Simulation summary

## β-mercuric chromate
r2SCAN results
field gradient Vzz (Hg): -5.96 ×10²¹ V/m²
field gradient's asymmetry (Hg): 0.77
quadrupole coupling size (Hg): 55.8 MHz
highest NQR line (Hg): 30.6 MHz

## calcium metagermanate perovskite [Pnma], chlorine replacing oxygen (Cl_O), 4c site at fractional coordinates (0.49, 0.25, 0.57), growth optimized for forming this defect
r2SCAN with HSE06 band edges results
remark: further charges may be stable
formation energy with Fermi level at valence band top (charge +1): 0.42 eV

## pseudobrookite magnesium dititanate, r2SCAN-optimized structure
G0W0@PBE results
computed least direct gap: 4.76 eV
observed: band gap 3.4 eV (pseudobrookite)

## MoNi5Pt6 [Cmmm]
r2SCAN + spin-orbit coupling results
orbital moments (spins along b, Mo): -0.029 μB
orbital moments (spins along a, Mo): -0.024 μB

## BaHgPaCl6 [P-31c]
r2SCAN+rVV10 results
quadrupole coupling size (Hg): 14.7 MHz
highest NQR line (Hg): 7.33 MHz

## TlAgTcBr6 [P312]
r2SCAN+rVV10 results
Curie Weiss temperature: -75 K

## quartz (silica) [P3_221], nitrogen–vacancy complex (N_O–V_O)
r2SCAN results
remark: N_O–v_O(+2) is lower with its parts further apart; a lower state of N_O–v_O(+2) may be missing; N_O–v_O(+2) may not be converged
binding energy (positive if they attract) (N_O(0) + v_O(+2) → N_O–v_O(+2)): 0.30 eV

## Ni3Pt4Al [I4/mmm]
r2SCAN + spin-orbit coupling results
magnetic anisotropy constant: -6.98 MJ/m³
magnetic anisotropy energy: -1.6 meV per magnetic atom

## BiCuS2(001) covered by Pt2Si(100)
r2SCAN+rVV10 with HSE06 band edges results
remark: this method failed a lab check: a barrier's change between two metals on one substrate
electron barrier: 0.16 eV

## Rb2VCl4F [P4/mmm]
r2SCAN + spin-orbit coupling results
orbital moments (spins along a, V): -0.038 μB

## monoclinic iron phosphate [P2_1/c]
r2SCAN + spin-orbit coupling results
orbital moments (spins along [0.15 0 1], Fe): 0.014 μB
orbital moments (spins along b, Fe): 0.014 μB

## ScIrSi3 [I4mm], 193Ir Mössbauer spectrum
r2SCAN results
quadrupole splitting (Ir): -1.35 mm/s
field gradient Vzz (Ir): -8.73 ×10²¹ V/m²
field gradient's asymmetry (Ir): 0.00

## Ag4AuSe2 [Cc], 197Au Mössbauer spectrum
r2SCAN results
quadrupole splitting (Au): -2.44 mm/s
field gradient Vzz (Au): -23.0 ×10²¹ V/m²
field gradient's asymmetry (Au): 0.12

## Sr3IrC4 [C2/m]
r2SCAN results
field gradient Vzz (Ir): -70.3 ×10²¹ V/m²
field gradient's asymmetry (Ir): 0.19
quadrupole coupling size (Ir): 1387 MHz
highest NQR line (Ir): 698 MHz

## Sr2Sn3 [Immm]
r2SCAN results
daylight through a 10 nm film: 31 %

## α-BaCaAlF7, mobile electrons
r2SCAN + spin-orbit coupling results
highest power factor over relaxation time (300 K): 3.1 ×10¹⁰ W/(m K² s)
highest power factor over relaxation time (600 K): 8.1 ×10¹⁰ W/(m K² s)
highest power factor over relaxation time (900 K): 14 ×10¹⁰ W/(m K² s)